Calculated properties

Crystal & Case & Theory & Remark & 0 K dissociation energy [eV] \\
\hline
reaction MoCl(OH)⁺(g) → MoCl(g) + OH⁺(g) & - & ωB97M-V//ωB97X-D3(BJ) & not checked against measurements & 9.11 \\
gas-phase dissociation AlMe2(nBu)⁻ → AlMe(nBu) + CH3⁻ & - & ωB97M-V//ωB97X-D3(BJ) & not checked against measurements; the ion is at best metastable & 3.46 \\
gas-phase dissociation Hf(vinyl)Cl3⁻ → HfCl3⁻ + C2H3 & - & ωB97M-V//ωB97X-D3(BJ) & not checked against measurements & 3.34 \\
unimolecular decomposition TaCl$_5$(C$_2$H$_4$)⁻ → Cl + TaCl$_4$(C$_2$H$_4$)⁻ in vacuum & - & ωB97M-V//ωB97X-D3(BJ) & not checked against measurements & 3.03 \\
gas-phase dissociation LaH(NHMe)2⁺ (rearranged) → LaH(NHMe) + NHMe⁺ (rearranged) & - & ωB97M-V//ωB97X-D3(BJ) & not checked against measurements & 3.77 \\
gas-phase dissociation acnac⁺ (rearranged) → CH3NCCHC(O)CH3 + CH3⁺ & parent molecule: the neutral radical of the 4-methylamino-3-penten-2-onato ligand & ωB97M-V//ωB97X-D3(BJ) & not checked against measurements & 5.34 \\
reaction InH(OH)⁺(g) → InH(g) + OH⁺(g) & - & ωB97M-V//ωB97X-D3(BJ) & not checked against measurements & 8.31 \\
reaction W(OH)$_2$⁺(g) → W(OH)(g) + OH⁺(g) & - & ωB97M-V//ωB97X-D3(BJ) & not checked against measurements; a ground state's spin is unsure & 11.19 \\
formation of the BH$_2$⁻ product ion from gas-phase BH$_2$(SiH$_3$)⁻ by SiH$_3$ loss & - & ωB97M-V//ωB97X-D3(BJ) & not checked against measurements; a ground state's spin is unsure & 4.24 \\
gas-phase dissociation GaCl2(OMe)⁻ → GaCl2⁻ + OCH3 & - & ωB97M-V//ωB97X-D3(BJ) & not checked against measurements & 1.98 \\
gas-phase dissociation Nb(NtBu)H2⁻ → NbH2 + NtBu⁻ & - & ωB97M-V//ωB97X-D3(BJ) & not checked against measurements; unsure, as CCSD(T) disagrees & 6.38 \\
Au⁺ production from gas-phase AuO⁺ by loss of atomic oxygen & - & ωB97M-V//ωB97X-D3(BJ) & not checked against measurements; includes a large, rough spin-orbit shift & 1.27 \\
gas-phase dissociation MeC≡CMe⁺ → CH3CCCH2⁺ + H & parent molecule: 2-butyne & ωB97M-V//ωB97X-D3(BJ) & not checked against measurements & 2.40 \\
gas-phase dissociation SiH2(OMe)⁻ → SiH2 + OCH3⁻ & - & ωB97M-V//ωB97X-D3(BJ) & not checked against measurements & 3.47 \\
gas-phase dissociation AlMe(OH)⁻ → Al(OH) + CH3⁻ & - & ωB97M-V//ωB97X-D3(BJ) & not checked against measurements & 2.32 \\
gas-phase dissociation MgCl(NEt2)⁺ → Mg(NEt2)⁺ (rearranged) + Cl & - & ωB97M-V//ωB97X-D3(BJ) & not checked against measurements & 4.08 \\
gas-phase dissociation YI2(OH)⁺ (rearranged) → YI2 + OH⁺ & - & ωB97M-V//ωB97X-D3(BJ) & not checked against measurements & 9.92 \\
the gas-phase dissociation AlH2Br⁻ → AlHBr⁻ + H & - & ωB97M-V//ωB97X-D3(BJ) & not checked against measurements & 2.41 \\
dissociation of Sc(SH)⁺ into Sc and SH⁺ in the gas phase & - & ωB97M-V//ωB97X-D3(BJ) & not checked against measurements & 7.26 \\
gas-phase dissociation GeMe3(NEt2)⁺ → GeMe3 + NEt2⁺ (rearranged) & - & ωB97M-V//ωB97X-D3(BJ) & not checked against measurements & 1.20 \\
gas-phase dissociation Cu(NMe2)⁺ → Cu + NMe2⁺ & - & ωB97M-V//ωB97X-D3(BJ) & not checked against measurements; unsure, as CCSD(T) disagrees; a structure keeps a stray imaginary mode; a ground state's spin is unsure; the ion is taken intact, though it has a lower isomer & 4.00 \\
the gas-phase dissociation NiBr2⁺ (rearranged) → NiBr⁺ + Br & - & ωB97M-V//ωB97X-D3(BJ) & not checked against measurements; a ground state's spin is unsure; spin-contaminated & 1.46 \\
OsO$_3$F$_2$⁺ → OsO$_3$F⁺ + F (gas phase) & - & ωB97M-V//ωB97X-D3(BJ) & not checked against measurements; the double hybrid and the other functionals disagree & 0.38 \\
gas-phase dissociation Sn(OAc)2⁺ → Sn(OAc) + OAc⁺ (rearranged) & - & ωB97M-V//ωB97X-D3(BJ) & not checked against measurements & 3.14 \\
unimolecular decomposition BeBr$_2$⁻ → Br + BeBr⁻ in vacuum & - & ωB97M-V//ωB97X-D3(BJ) & not checked against measurements & 3.87 \\
gas-phase dissociation ZnH(NEt2)⁻ → ZnH + NEt2⁻ & - & ωB97M-V//ωB97X-D3(BJ) & not checked against measurements; the ion is at best metastable & 2.00 \\
FeI(CO)⁺ + I dissociation channel of the isolated, rearranged FeI$_2$(CO)⁺ ion & - & ωB97M-V//ωB97X-D3(BJ) & not checked against measurements; includes a large, rough spin-orbit shift; spin-contaminated & 1.30 \\
gas-phase dissociation EtCHO⁺ → CH3CH2CO + H⁺ & parent molecule: propanal & ωB97M-V//ωB97X-D3(BJ) & not checked against measurements & 7.38 \\
gas-phase dissociation MoO2Cl(OEt)⁻ → MoOCl(OEt)⁻ + O & - & ωB97M-V//ωB97X-D3(BJ) & not checked against measurements; unsure, as CCSD(T) disagrees & 6.52 \\
OH elimination from gaseous ZrCl(OH)$_2$⁺ yielding ZrCl(OH)⁺ & - & ωB97M-V//ωB97X-D3(BJ) & not checked against measurements & 5.48 \\
gas-phase dissociation BH(OMe)2⁺ → B(OMe)2 + H⁺ & - & ωB97M-V//ωB97X-D3(BJ) & not checked against measurements & 7.83 \\
gas-phase reaction WO$_2$Cl$_2$⁻ → WOCl$_2$ + O⁻ & - & ωB97M-V//ωB97X-D3(BJ) & not checked against measurements; a ground state's spin is unsure & 7.69 \\